crystal & space group & case & method & result \\
\hline
monoclinic In$_{3}$Cu$_{3}$O$_{8}$ & P2$_{1}$/c & - & r2SCAN meta-GGA & K$_{0}$ 147 GPa \\
monoclinic ZrInCuSe$_{3}$ & P2$_{1}$/m & - & r²SCAN shifted to the HSE06 gap & long-wavelength refractive index 3.24; high-frequency relative permittivity 10.5; refractive index n (λ = 589 nm) 3.86; birefringence in the long-wavelength limit 0.168; birefringence at 589 nm 0.492; direct absorption onset at α = 1 μm⁻¹ 1.24 eV \\
tetragonal GaFr$_{2}$Cl$_{5}$ & I4mm & - & r²SCAN+rVV10 & electron DOS mass m$_{de}$ 0.65 m₀; effective density of states in the conduction band at room temperature 1.3e+19 cm⁻³; energy separation to the next conduction band 1.54 eV; effective hole mass 5.8 m₀; valence band DOS mass 7.0 m₀; effective density of states in the valence band at room temperature 4.7e+20 cm⁻³ \\
Nb2MoB2 & P4/mbm & - & r2SCAN meta-GGA & E$_{f}$ -0.7 eV/atom \\
orthorhombic Ag$_{3}$Sm$_{2}$CsTe$_{5}$ & Cmcm & - & r²SCAN+rVV10 & electron effective mass m$_{e}$* along the a direction 0.24 m₀; m$_{e}$* along c 1.3 m₀; m$_{e}$* along b 1.5 m₀ \\
orthorhombic ZrCuCsTeS$_{2}$ & Cmcm & - & r²SCAN+rVV10 & absolute value of eQV_zz/h at the copper nucleus 7.90 MHz; highest Cu NQR frequency 3.95 MHz; principal component of the electric field gradient at the zirconium site 4.96 ×10²¹ V/m²; electric field gradient asymmetry η at the zirconium nucleus 0.49; absolute value of eQV_zz/h at the zirconium nucleus 21.1 MHz; highest Zr NQR frequency 6.07 MHz \\
MgNi2 & P63/mmc & - & r2SCAN meta-GGA & interband contribution to ε$_{2}$ at 0.5 eV 95; interband contribution to ε$_{2}$ at 0.75 eV 58; interband contribution to ε$_{2}$ at 1 eV 36; interband contribution to ε$_{2}$ at 1.25 eV 27; interband contribution to ε$_{2}$ at 1.5 eV 23; interband contribution to ε$_{2}$ at 2 eV 20 \\
rhombohedral SnMn$_{15}$O$_{24}$ & R$\bar{3}$ & 119Sn nuclear gamma resonance (NGR) spectrum & r2SCAN meta-GGA & Sn IS vs. CaSnO$_{3}$ or SnO$_{2}$ 0.20 mm/s; quadrupole splitting ΔE$_{Q}$ of Sn -0.24 mm/s; principal component of the electric field gradient at the tin site 2.93 ×10²¹ V/m²; electric field gradient asymmetry η at the tin nucleus 0.00 \\
tetragonal PtCaGe$_{2}$Si & I4mm & - & r2SCAN meta-GGA & density of electronic states at ε$_{F}$ 0.30 per eV per atom \\
FePt2Cu & R-3m & - & r2SCAN meta-GGA & n(Fe 3d) per atom summed over filled states 6.6; centroid of the occupied Fe 3d PDOS (E$_{F}$ = 0) -3.32 eV; n(Pt 5d) per atom summed over filled states 9.0; centroid of the occupied Pt 5d PDOS (E$_{F}$ = 0) -3.84 eV; n(Cu 3d) per atom summed over filled states 9.8; centroid of the occupied Cu 3d PDOS (E$_{F}$ = 0) -2.55 eV \\
Ta3Rh2Ir & P4/mmm & - & r2SCAN meta-GGA & reflectivity at 450 nm 56 %; reflectivity at 550 nm 55 %; reflectivity at 633 nm 49 %; reflectivity at 650 nm 48 % \\
CaAgUSe4 & Imma & - & r²SCAN+rVV10 & n(Ag 4d) per atom summed over filled states 9.9; DOS-weighted average of E − E$_{VBM}$ over occupied Ag 4d states -2.73 eV; n(U 6d) per atom summed over filled states 2.6; n(U 5f) per atom summed over filled states 2.8; DOS-weighted average of E − E$_{VBM}$ over occupied U 5f states -0.55 eV; n(Se 4p) per atom summed over filled states 4.6 \\